First-principles data

polar orthorhombic Hf0.5Zr0.5O2 (Pca2₁) with N on 3.12% of anion sites, charge-compensated by vacancies on 1.56% of O sites, zero pressure, single Hf16Zr16O61N2 SQS realization, uniform (no nucleation or domain walls) switching through the tetragonal phase | DFT-r2SCAN (remark: the same calculation in r2SCAN+rVV10 missed its lab check; real films switch at far lower fields) | intrinsic coercive field from the path's steepest slope (forward): 12.6 MV/cm | intrinsic coercive field from the path's steepest slope (backward): 9.3 MV/cm
polar orthorhombic (Pca21) HfO2 with Mg on 3.12% of the cation sites and compensating vacancies on 1.56% of the O sites, biaxially strained (-2%) (001) film, single Hf31MgO63 SQS, coherent polarization reversal through the tetragonal structure | r²SCAN+rVV10 (remark: this method missed its lab check; real films switch at far lower fields) | intrinsic coercive field from the path's steepest slope (forward): 16.7 MV/cm | intrinsic coercive field from the path's steepest slope (backward): 14.9 MV/cm
Ge-doped o-ZrO2 (Pca2₁) at 12.5% cation substitution with clustered dopants, Zr28Ge4O64 cell, zero applied stress, homogeneous P reversal with polar → spacer and spacer → polar layer transformation | DFT (LDA) (remark: the same calculation in r2SCAN+rVV10 missed its lab check; real films switch at far lower fields) | intrinsic coercive field from the path's steepest slope (forward): 4.7 MV/cm | intrinsic coercive field from the path's steepest slope (backward): 3.8 MV/cm
carbon-doped Hf0.5Zr0.5O2 in the polar Pca2_1 phase, C on 3.12% of cation sites, zero external stress, single Zr16Hf15CO64 SQS cell, concerted ferroelectric switching by O migration across the cation layers via Pbcm | r²SCAN+rVV10 (remark: this method missed its lab check; real films switch at far lower fields) | intrinsic coercive field from the path's steepest slope (forward): 21.5 MV/cm | intrinsic coercive field from the path's steepest slope (backward): 32.6 MV/cm
polar orthorhombic (Pca21) HfO2 with Yb on 12.5% of the cation sites and compensating vacancies on 3.12% of the O sites, stress-free boundary conditions, one quasirandom Hf28Yb4O62 simulation cell, whole-cell polarization switching that swaps polar and spacer layers | DFT-PBEsol (remark: the same calculation in r2SCAN+rVV10 missed its lab check; real films switch at far lower fields) | intrinsic coercive field from the path's steepest slope (forward): 9.0 MV/cm | intrinsic coercive field from the path's steepest slope (backward): 4.2 MV/cm
Sc-doped wurtzite AlN with Sc on 16.7% of cation sites, (0001) film, -2% biaxial strain, Al40Sc8N48 SQS cell, homogeneous polarization switching via the h-BN-like structure | r²SCAN+rVV10 (remark: this method missed its lab check; real films switch at far lower fields) | intrinsic coercive field from the path's steepest slope (forward): 39.2 MV/cm | intrinsic coercive field from the path's steepest slope (backward): 39.4 MV/cm
wurtzite AlN with 2.08% Zn on the cation sublattice and 2.08% O on the anion sublattice, zero stress, single Al47ZnN47O SQS, homogeneous polarization switching via the nonpolar h-BN-like phase | r²SCAN+rVV10 (remark: this method missed its lab check; real films switch at far lower fields) | intrinsic coercive field from the path's steepest slope (forward): 31.7 MV/cm | intrinsic coercive field from the path's steepest slope (backward): 31.6 MV/cm
polar orthorhombic (Pca21) ZrO2 with Lu on 6.25% of the cation sites and compensating vacancies on 1.56% of the O sites, zero pressure, single Zr30Lu2O63 SQS realization, uniform (no nucleation or domain walls) switching through the tetragonal phase | DFT (LDA) (remark: the same calculation in r2SCAN+rVV10 missed its lab check; real films switch at far lower fields) | intrinsic coercive field from the path's steepest slope (forward): 8.6 MV/cm | intrinsic coercive field from the path's steepest slope (backward): 8.2 MV/cm